Q: What does harmonic transition-state theory on r2SCAN+rVV10//rev-vdW-DF2 give for the elementary step *MoH → *Mo + *H on Mo(111) (remark: the same calculation in rev-vdW-DF2 missed its lab check on barriers)?
A: The log10 of the forward rate constant in s⁻¹ (200 °C) is 10.4, the log10 of the forward rate constant in s⁻¹ (300 °C) is 10.9, the log10 of the forward rate constant in s⁻¹ (400 °C) is 11.2 and the log10 of the backward rate constant in s⁻¹ (300 °C, per site at unit coverages) is 11.3.

Task: estimate the harmonic transition-state theory on rev-vdW-DF2 result for F loss from MoF5* to give MoF4* and F* on the Si-terminated (112) facet of tetragonal-phase MoSi2 already carrying 7.3 H adatoms per nm² (1.24 nm² surface supercell) (remark: this method missed its lab check on clean surfaces' barriers; the surface itself rearranges; the layer rearranges into a higher form than its reference, and a lower one may exist; no saddle, as the path falls straight to the products; may be too fast, as any rise to the separated fragments isn't counted; further bonds break past the saddle).
Answer: log10 of the forward rate constant in s⁻¹ (200 °C) 11.6, log10 of the forward rate constant in s⁻¹ (300 °C) 11.7 and log10 of the forward rate constant in s⁻¹ (400 °C) 11.8

Q: What does harmonic transition-state theory on r2SCAN+rVV10//rev-vdW-DF2 give for the reaction CH3CHC(O)CHCHC* + O* → CH2CHC(O)CHCHC* + OH* on Rh(211) (remark: the same calculation in rev-vdW-DF2 missed its lab check on barriers; the slab's lower magnetic state isn't used)?
A: The log10 of the forward rate constant in s⁻¹ (200 °C, per site at unit coverages) is 0.1, the log10 of the forward rate constant in s⁻¹ (300 °C, per site at unit coverages) is 2.2, the log10 of the forward rate constant in s⁻¹ (400 °C, per site at unit coverages) is 3.7 and the log10 of the backward rate constant in s⁻¹ (300 °C, per site at unit coverages) is -2.4.

Q: What does harmonic transition-state theory on rev-vdW-DF2 give for the reaction SiH2SiH2* → 2 SiH2* on Si-terminated MnP-type RhSi(011) (axes b < a < c) (remark: this method missed its lab check on barriers)?
A: The log10 of the forward rate constant in s⁻¹ (200 °C) is 6.8, the log10 of the forward rate constant in s⁻¹ (300 °C) is 7.9, the log10 of the forward rate constant in s⁻¹ (400 °C) is 8.8 and the log10 of the backward rate constant in s⁻¹ (300 °C, per site at unit coverages) is 5.0.

Q: What does harmonic transition-state theory on rev-vdW-DF2 give for the reaction Ru(dmbd)(CO)* → Ru(CO)* + dmbd* on Al-terminated RuAl(100) (dmbd: 2,3-dimethylbutadiene) (remark: this method missed its lab check on barriers; a much lower path may exist; only an estimate, as no saddle converged)?
A: The log10 of the forward rate constant in s⁻¹ (200 °C) is -3.0, the log10 of the forward rate constant in s⁻¹ (300 °C) is -0.1, the log10 of the forward rate constant in s⁻¹ (400 °C) is 1.9 and the log10 of the backward rate constant in s⁻¹ (300 °C, per site at unit coverages) is 6.5.

Q: What does harmonic transition-state theory on optB88-vdW//rev-vdW-DF2 give for the bond scission of adsorbed CH2CH that gives C2H2* and H* on iridium (211) (remark: the same calculation in rev-vdW-DF2 missed its lab check on barriers)?
A: The log10 of the forward rate constant in s⁻¹ (200 °C) is 6.3, the log10 of the forward rate constant in s⁻¹ (300 °C) is 7.4, the log10 of the forward rate constant in s⁻¹ (400 °C) is 8.2 and the log10 of the backward rate constant in s⁻¹ (300 °C, per site at unit coverages) is 4.4.

Q: What does harmonic transition-state theory on RPBE//rev-vdW-DF2 give for the decomposition of chemisorbed or physisorbed AlHI to surface-bound AlH and I on Al/Ni-terminated NiAl(110)?
A: The log10 of the forward rate constant in s⁻¹ (200 °C) is 8.4, the log10 of the forward rate constant in s⁻¹ (300 °C) is 9.1, the log10 of the forward rate constant in s⁻¹ (400 °C) is 9.6 and the log10 of the backward rate constant in s⁻¹ (300 °C, per site at unit coverages) is 11.3.

Q: What does harmonic transition-state theory on RPBE//rev-vdW-DF2 give for the reaction NH2N* → NH2* + N* on Mo/N-terminated β-Mo2N(001)?
A: The log10 of the forward rate constant in s⁻¹ (200 °C) is 11.6, the log10 of the forward rate constant in s⁻¹ (300 °C) is 11.9, the log10 of the forward rate constant in s⁻¹ (400 °C) is 12.1 and the log10 of the backward rate constant in s⁻¹ (300 °C, per site at unit coverages) is -4.3.

Task: estimate the harmonic transition-state theory on optB88-vdW//rev-vdW-DF2 result for the reaction SiI3N(CH3)2* → N(CH3)2* + SiI3* on Si-terminated ZrSi2(021) (axes c < a < b) (remark: the same calculation in rev-vdW-DF2 missed its lab check on barriers; the path may rise further; only an estimate, as no saddle converged).
Answer: log10 of the forward rate constant in s⁻¹ (200 °C) 11.9, log10 of the forward rate constant in s⁻¹ (300 °C) 11.9, log10 of the forward rate constant in s⁻¹ (400 °C) 11.9, log10 of the backward rate constant in s⁻¹ (300 °C, per site at unit coverages) 1.1 and log10 of the reaction probability per collision from the gas (300 °C) 0.0

Q: What does harmonic transition-state theory on rev-vdW-DF2 give for the reaction Ru(dmbd)(CO)* → Ru(dmbd)* + CO* on Ru(10-15) (dmbd: 2,3-dimethylbutadiene) (remark: this method missed its lab check on barriers)?
A: The log10 of the forward rate constant in s⁻¹ (200 °C) is 10.6, the log10 of the forward rate constant in s⁻¹ (300 °C) is 11.1, the log10 of the forward rate constant in s⁻¹ (400 °C) is 11.5 and the log10 of the backward rate constant in s⁻¹ (300 °C, per site at unit coverages) is 9.9.

Task: estimate the harmonic transition-state theory on optB88-vdW//rev-vdW-DF2 result for the reaction CHNH* → CH* + NH* on Ni(111) (remark: the same calculation in rev-vdW-DF2 missed its lab check on barriers).
Answer: log10 of the forward rate constant in s⁻¹ (200 °C) 4.4, log10 of the forward rate constant in s⁻¹ (300 °C) 5.9, log10 of the forward rate constant in s⁻¹ (400 °C) 7.0 and log10 of the backward rate constant in s⁻¹ (300 °C, per site at unit coverages) 1.6

Task: estimate the harmonic transition-state theory on rev-vdW-DF2 result for CH2NH2* → CH2NH* + H* on the Si-terminated TaSi2(10-12) surface (remark: this method missed its lab check on barriers).
Answer: log10 of the forward rate constant in s⁻¹ (200 °C) 2.2, log10 of the forward rate constant in s⁻¹ (300 °C) 4.1 and log10 of the forward rate constant in s⁻¹ (400 °C) 5.5